Q: What does DFT (r2SCAN) give for NiBaLi4 (P4/nbm, #125)?
A: The density is 2.55 g cm⁻³, the energy relative to the most stable decomposition products is 149 meV per atom, the cohesion energy is 2.02 eV/atom and the D(EF) is 0.48 per eV per atom.

Task: estimate the DFT (PBE) result for AuCa2N (Cmcm, #63).
Answer: density 6.01 g cm⁻³, energy relative to the most stable decomposition products -41 meV per atom, cohesion energy 3.83 eV/atom and D(EF) 0.09 per eV per atom

Q: What does DFT (r2SCAN) give for Al3Pd2Gd (P6/mmm, #191)?
A: The density is 7.08 g cm⁻³, the energy relative to the most stable decomposition products is -37 meV per atom, the cohesion energy is 4.71 eV/atom and the D(EF) is 0.39 per eV per atom.

Task: estimate the DFT (r2SCAN) result for HgPbF4 (Fddd, #70).
Answer: density 8.52 g cm⁻³, energy relative to the most stable decomposition products -2 meV per atom and cohesion energy 3.22 eV/atom

Q: What does r2SCAN+rVV10 give for InTlO2Cl2 (P21/m, #11)?
A: The density is 5.81 g cm⁻³ and the cohesion energy is 3.52 eV/atom.

Task: estimate the DFT (r2SCAN) result for SnCd2Mg6 (P-62m, #189).
Answer: density 4.11 g cm⁻³, cohesion energy 1.83 eV/atom and D(EF) 0.341 per eV per atom

Q: What does DFT (r2SCAN) give for ZrRb2O3 (Cmc21, #36)?
A: The density is 4.39 g cm⁻³, the energy relative to the most stable decomposition products is -48 meV per atom and the cohesion energy is 5.28 eV/atom.

Task: estimate the r2SCAN+rVV10 result for Al2CaSi2 (P-3m1, #164).
Answer: density 2.38 g cm⁻³, energy relative to the most stable decomposition products -64 meV per atom, cohesion energy 4.22 eV/atom and D(EF) 0.10 per eV per atom

Task: estimate the DFT (r2SCAN) result for CaYPd6 (P4/mmm).
Answer: density 9.29 g cm⁻³, energy relative to the most stable decomposition products 25 meV per atom, cohesion energy 4.55 eV/atom and D(EF) 0.64 per eV per atom

Q: What does r2SCAN+rVV10 give for AlZnAsSe (R3m, #160)?
A: The density is 4.53 g cm⁻³, the energy relative to the most stable decomposition products is 1 meV per atom and the cohesion energy is 3.51 eV/atom.

Q: What does DFT (r2SCAN) give for Co2ErSi2 (I4/mmm, #139)?
A: The density is 8.02 g cm⁻³, the energy relative to the most stable decomposition products is -97 meV per atom and the D(EF) is 0.41 per eV per atom.

Q: What does DFT (PBEsol) give for Ni31Ge6Si6 (P321)?
A: The density is 8.56 g cm⁻³ and the D(EF) is 0.65 per eV per atom.

Q: What does DFT (r2SCAN) give for Mg4PrLa (P4/nmm, #129)?
A: The density is 3.78 g cm⁻³, the energy relative to the most stable decomposition products is 17 meV per atom and the D(EF) is 0.59 per eV per atom.

Task: estimate the DFT (PBE) result for YOs2 (Fd-3m).
Answer: density 14.32 g cm⁻³, cohesion energy 7.26 eV/atom and D(EF) 1.17 per eV per atom

Task: estimate the DFT (r2SCAN) result for Zr4Hg2PbN3 (P-3m1, #164).
Answer: density 10.01 g cm⁻³, cohesion energy 5.30 eV/atom and D(EF) 0.39 per eV per atom

Task: estimate the r2SCAN+rVV10 result for AlOBr (Pmmn, #59).
Answer: density 4.16 g cm⁻³, energy relative to the most stable decomposition products 51 meV per atom and cohesion energy 5.06 eV/atom

Q: What does r2SCAN+rVV10 give for SrBaP2O7 (Cmc21, #36)?
A: The density is 4.15 g cm⁻³ and the cohesion energy is 5.87 eV/atom.

Task: estimate the r2SCAN+rVV10 result for BaRb2Te2 (P-3m1, #164).
Answer: density 4.08 g cm⁻³, energy relative to the most stable decomposition products 78 meV per atom and cohesion energy 3.27 eV/atom

Task: estimate the DFT (PBE) result for Rh6Lu2Ba (P-3m1, #164).
Answer: density 11.03 g cm⁻³, energy relative to the most stable decomposition products -5 meV per atom, cohesion energy 5.48 eV/atom and D(EF) 0.70 per eV per atom

Task: estimate the r2SCAN+rVV10 result for Ca3Ir4Ge4 (I-43m).
Answer: density 9.07 g cm⁻³, energy relative to the most stable decomposition products 7 meV per atom, cohesion energy 5.57 eV/atom and D(EF) 0.60 per eV per atom

Q: What does DFT (r2SCAN) give for Cu2LaRbSb2 (P-3m1, #164)?
A: The density is 5.81 g cm⁻³, the energy relative to the most stable decomposition products is 7 meV per atom, the cohesion energy is 3.62 eV/atom and the D(EF) is 0.16 per eV per atom.

Task: estimate the DFT (PBE) result for cubic ZrO.
Answer: density 7.34 g cm⁻³, energy relative to the most stable decomposition products 352 meV per atom, cohesion energy 6.92 eV/atom and D(EF) 0.48 per eV per atom

Task: estimate the DFT (r2SCAN) result for K3VO4 (Pnma).
Answer: density 2.66 g cm⁻³, energy relative to the most stable decomposition products -148 meV per atom and cohesion energy 4.70 eV/atom

Task: estimate the DFT (r2SCAN) result for Na2Si3O7 (C2/c, #15).
Answer: density 3.31 g cm⁻³, energy relative to the most stable decomposition products 62 meV per atom and cohesion energy 5.74 eV/atom

Task: estimate the DFT (PBE) result for ReHf2 (I4/mmm, #139).
Answer: density 15.51 g cm⁻³, cohesion energy 7.06 eV/atom and D(EF) 1.26 per eV per atom

Task: estimate the DFT (r2SCAN) result for NiBaP (Pnma, #62).
Answer: density 5.48 g cm⁻³, cohesion energy 4.31 eV/atom and D(EF) 0.559 per eV per atom

Q: What does r2SCAN+rVV10 give for AgBaP (P4/nmm, #129)?
A: The density is 6.08 g cm⁻³, the energy relative to the most stable decomposition products is 139 meV per atom and the cohesion energy is 3.73 eV/atom.

Q: What does r2SCAN+rVV10 give for TiLi2F6 (I4/mmm, #139)?
A: The density is 2.44 g cm⁻³, the energy relative to the most stable decomposition products is 222 meV per atom and the cohesion energy is 4.82 eV/atom.

Q: What does DFT (r2SCAN) give for CdCu4Ho (F-43m, #216)?
A: The density is 9.77 g cm⁻³, the energy relative to the most stable decomposition products is -62 meV per atom and the D(EF) is 0.42 per eV per atom.

Task: estimate the r2SCAN+rVV10 result for Cu2TlICl2 (P21/m, #11).
Answer: density 5.98 g cm⁻³, energy relative to the most stable decomposition products -10 meV per atom and cohesion energy 3.14 eV/atom

Q: What does DFT (r2SCAN) give for ZrYSi2 (P21/m, #11)?
A: The density is 5.01 g cm⁻³, the energy relative to the most stable decomposition products is 33 meV per atom, the cohesion energy is 5.69 eV/atom and the D(EF) is 0.38 per eV per atom.

Q: What does DFT (r2SCAN) give for GaNi2Na (Fm-3m, #225)?
A: The density is 6.69 g cm⁻³, the energy relative to the most stable decomposition products is 401 meV per atom, the cohesion energy is 3.15 eV/atom and the D(EF) is 0.35 per eV per atom.